First-principles data

[r²SCAN+rVV10] P21/c monoclinic Hf0.5Zr0.5O2 with cation-site Y (6.25%) and anion-site Cl (3.12%), zero external stress, random alloy modelled by one Hf15Zr15Y2O62Cl2 SQS: effective coordination number of Y = 6.5, mean bond length of Y = 2.277 Å, effective coordination number of Hf = 6.6, mean bond length of Hf = 2.133 Å, effective coordination number of Zr = 6.6, mean bond length of Zr = 2.146 Å
[PBEsol on HSE06 geometries] monoclinic Ga2O3, complex of substitutional sulfur on the oxygen site and substitutional zinc on the gallium site, charge 0, spin 1/2, on the Ga site with 4 O at a mean 1.84 Å and the O site with 3 Ga at a mean 1.91 Å, about Cs symmetry, nucleus: S with 1 Zn at 2.31 Å and 2 Ga at 2.31 to 2.32 Å, part of the defect and with the most spin (remark: this charge is never the stable one; the isotropic part lacks core polarization): isotropic ³³S hyperfine coupling a = 19.5 MHz, axial ³³S hyperfine coupling b (A∥ = a + 2b) = 60.4 MHz